MS0 predicts that AlCoNbLi (P-43m) has a density of states within about 0.4 eV of the Fermi level of 0.513 states/eV per atom.
TASK predicts that C20Br14N4 (P-1) (P = 3 GPa) has a calculated smallest direct gap of 1.538 eV.
rev-vdW-DF2 predicts that Sn2TiS2Te2Se2 (C2/m) ((100) biaxial strain, ε = -1%) has a calculated band gap of 0.0 eV.
HSE06 gives CdSiN2 (I-42d) ((001) biaxial strain, ε = +2.4%) a mean electron mass of 0.33 electron masses.
r²SCAN predicts that CuNi2Rh3 (P3m1) has a lattice constant a of 2.644 Å, a lattice constant c of 12.55 Å, a density of 10.71 g/cm³ and a mean distance to the nearest neighbour of 2.556 Å.
LDA gives SrAg2Ga3 (P6/mmm) (remark: doubtful: it includes the strain energy of another functional's geometry) an energy of formation of -0.3 eV per atom.
r2SCAN+D3(BJ) gives AgSb2S4 (R-3m) a volume of 22 Å³ per atom.
HSE06 predicts that Mo3TiS2Te6 (P3m1) (P = 4.5 GPa) has a calculated band gap of 0.0 eV.
MACE-MPA-0 (machine-learned potential) predicts that chalcopyrite CdSnAs2 (I-42d) (+2% uniaxial strain along [100], other dimensions held) has an energy relative to the unstrained cell of 2.168 meV/atom and a uniaxial stress, positive in tension of 1.160 GPa.
r²SCAN predicts that FeNaCs2I6 (P-3m1) has a volume of 43 Å³ per atom.
HSE06 gives Mo5Hf (Cmmm) a bulk modulus of 245 GPa.
LAK predicts that Yb3Ag2HgGe3 (Imm2) has a density of states within about 0.4 eV of the Fermi level of 0.477 states/eV per atom.